| formula | space group | case | method | remark | result |
|---|---|---|---|---|---|
| RuCu2Al | F-43m | - | SevenNet-0 (machine-learned potential) | - | bulk modulus 167 GPa |
| ScNbCo4 | F-43m | - | PET-OMat-S (machine-learned potential) | - | lowest optical phonon at the zone centre (negative if imaginary) 108.1 cm⁻¹ |
| Zr5Ru | Cmmm | fixed Nb5Ru cell | SG4 | - | density of states within about 0.2 eV of the Fermi level 0.983 states/eV per atom |
| MgMnP | P4/nmm | - | WC | - | density of states within about 0.2 eV of the Fermi level 0.382 states/eV per atom; spin polarisation near the Fermi level 23.20 %; largest spin moment on one atom 2.021 μB |
| Cs5CuO2Te | P4/mmm | - | DFT-r2SCAN | doubtful | hole mass (harmonic mean over directions) 2.487 m_e |
| Ga3As2Sb | P3m1 | - | SCAN | - | volume 24.7 Å³ per atom |
| Ni9InSb2 | P-3m1 | - | SOGGA11 | - | volume 13.9 Å³ per atom |
| LaY2Sn | P4/mmm | - | DFT-r2SCAN | - | density 5.827 g/cm³; mean distance to the nearest neighbour 3.349 Å; lattice constant a 3.787 Å; lattice constant c 8.653 Å; mean distance from the Sn site to its 12 nearest neighbours 3.426 Å |
| LiCdAlS3 | Cm | - | TASK | - | electron effective mass 0.38 electron masses |
| trirutile-type MgBi2O6 | - | biaxial ε∥ = +0.5%, (001) plane | DFT-PBEsol | - | lowest optical phonon at the zone centre (negative if imaginary) 64.97 cm⁻¹ |
| In2Al2N3Sb | Pm | under biaxial strain of +3% in the (100) plane, other dimensions fixed | DFT-r2SCAN | - | lowest optical phonon at the zone centre (negative if imaginary) 64.99 cm⁻¹ |
| Pd4PtAg4 | I4/mmm | - | DFT-r2SCAN | - | lattice constant a 8.544 Å; lattice constant c 3.913 Å; density 12.23 g/cm³; mean distance to the nearest neighbour 2.795 Å; shortest distance from Ag to its first shell of neighbours 2.796 Å; longest distance from Ag to its first shell of neighbours 2.897 Å |
| RuAu | P-3m1 | - | DFT-r2SCAN | - | resistivity times mean free path, ρλ (in the basal plane) 5.942 10⁻¹⁶ Ω m²; resistivity times mean free path, ρλ (along c) 22.64 10⁻¹⁶ Ω m² |
| Cu3AgCl4 | I-42m | +0.8% biaxial strain in the (001) plane | DFT-HSE06 | - | volume 21.9 Å³ per atom |
| Ni2CuAl | I4/mmm | -0.5% biaxial strain in the (001) plane | DFT-r2SCAN | - | strain normal to the (001) plane 0.734 % |
| MgIr2Ga | P4/mmm | - | DFT-HSE06 | - | formation energy -0.62 eV per atom |
| Co3NiF4Br4 | Cm | - | DFT-HSE06 | - | magnetic moment 0.92 μB per atom |
| ZrTiSe2Te2 | P3m1 | under uniaxial strain of -1% in the [11-20] direction | rVV10 | without LO-TO splitting | highest zone-center phonon 264 cm⁻¹ |
| TiO3 | Cmcm | - | r2SCAN+D3(BJ) | doubtful | electron effective mass 2.90 electron masses |
| CoNiMn2 | P4/mmm | - | LDA (VWN) | - | magnetic moment 2.17 μB per atom |
| CdRh2Al | Fm-3m | - | DFT-r2SCAN | without LO-TO splitting | highest zone-center phonon 251 cm⁻¹ |
| Ca2Sn3O8 | C2/m | under uniaxial strain of -1% in the [010] direction | DD-r2SCANH | - | calculated smallest direct gap 6.128 eV |
| MgGa2SiN4 | I-42m | biaxial ε∥ = +1.5%, (001) plane | DFT-HSE06 | - | calculated smallest direct gap 4.219 eV |
| BaAl4Ge2Si | P4/mmm | - | DFT-PBEsol | - | lowest optical phonon at the zone centre (negative if imaginary) 67.10 cm⁻¹; resistivity from phonons at 300 K (in the basal plane) 19.41 μΩ cm; resistivity from phonons at 300 K (along c) 112.1 μΩ cm; electron-phonon coupling constant λ 0.646; electrons' mean free path at 300 K 7.706 nm |